formula & symmetry & system & theory & remark & result \\
\hline
CoSrSeO$_{6}$ & P312, No. 149 & neutral H at an interstitial site, 27-atom cell & HSE06 & - & net spin magnetic moment per cell 2 Bohr magnetons; maximum spin magnetic moment on a single atom 0.921 Bohr magnetons \\
Rb4Cl3Br & I4/mmm & S substituting for Cl (site 1 of 2), 1 in 15 & MS1 & - & net spin magnetic moment per cell 1 Bohr magnetons \\
davemaoite (calcium metasilicate) & Pm$\bar{3}$m, No. 221 & Ca-site Pd, 1 in 8 & r²SCAN & - & net spin magnetic moment per cell 2 Bohr magnetons; maximum spin magnetic moment on a single atom 1.340 Bohr magnetons \\
Zn$_{2}$Cd$_{2}$S$_{3}$Se & Fmm2, No. 42 & S-site As (site 2 of 2), 1 in 12 & r²SCAN & - & net spin magnetic moment per cell 1 Bohr magnetons; maximum spin magnetic moment on a single atom 0.327 Bohr magnetons \\
manganese tungstate & Cmcm, No. 63 & neutral H at an interstitial site, 36-atom cell & r2SCAN+rVV10 & not the ground state & net spin magnetic moment per cell 29 Bohr magnetons; maximum spin magnetic moment on a single atom 4.358 Bohr magnetons \\
Co$_{3}$Ir$_{3}$W$_{2}$ & Amm2, No. 38 & - & r²SCAN & - & net spin magnetic moment per cell 11.81 Bohr magnetons; maximum spin magnetic moment on a single atom 1.307 Bohr magnetons \\
silver chromium thiophosphate & P2/c, No. 13 & Ag-site Hg, 1 in 4 & rVV10 & not the ground state & net spin magnetic moment per cell 11 Bohr magnetons; maximum spin magnetic moment on a single atom 2.623 Bohr magnetons \\
ilmenite-type zinc metatitanate & R$\bar{3}$, No. 148 & Ti-site As, 1 in 8 & r2SCAN+D3(BJ)-ATM & - & net spin magnetic moment per cell 1 Bohr magnetons; maximum spin magnetic moment on a single atom 0.175 Bohr magnetons \\
potassium plumbate & Cmc2$_{1}$, No. 36 & O-site N (next to 2 Pb), 1 in 18 & LDA & - & net spin magnetic moment per cell 1 Bohr magnetons; maximum spin magnetic moment on a single atom 0.806 Bohr magnetons \\
wolframite-type magnesium tungstate & - & Mg-site Mo, 1 in 4 & r2SCAN+rVV10 & - & net spin magnetic moment per cell 4 Bohr magnetons \\
SiC & P3m1 & Nb substituting for Si (site 3 of 5), 1 in 35 & PBEsol & - & net spin magnetic moment per cell 1 Bohr magnetons; maximum spin magnetic moment on a single atom 0.316 Bohr magnetons \\
ScYN$_{2}$ & Pmm2, No. 25 & N-site C (site 6 of 8), 1 in 16 & r²SCAN & - & net spin magnetic moment per cell 1 Bohr magnetons; maximum spin magnetic moment on a single atom 0.558 Bohr magnetons \\
Fe$_{3}$Te$_{8}$ & R$\bar{3}$, No. 148 & Fe-site Cr, 1 in 9 & HSE06 & - & net spin magnetic moment per cell 13.89 Bohr magnetons; maximum spin magnetic moment on a single atom 3.423 Bohr magnetons \\
Sn$_{3}$Bi$_{2}$As$_{6}$ & Cm, No. 8 & Sn-site vanadium (site 3 of 3), 1 in 9 & r²SCAN & - & net spin magnetic moment per cell 3.022 Bohr magnetons; maximum spin magnetic moment on a single atom 2.706 Bohr magnetons \\
VMo$_{2}$WTe$_{8}$ & P$\bar{6}$m2, No. 187 & W-site Sb, 1 in 4 & r2SCAN+rVV10 & doubtful: the moment doesn't fit the electron count, so bands are partly filled on this k-mesh & net spin magnetic moment per cell 4.34 Bohr magnetons; maximum spin magnetic moment on a single atom 1.268 Bohr magnetons \\
AgNaC$_{2}$ & P4/mmm, No. 123 & neutral Ag self-interstitial, 32-atom cell & r²SCAN & doubtful: the moment doesn't fit the electron count, so bands are partly filled on this k-mesh & net spin magnetic moment per cell 0.536 Bohr magnetons; maximum spin magnetic moment on a single atom 0.048 Bohr magnetons \\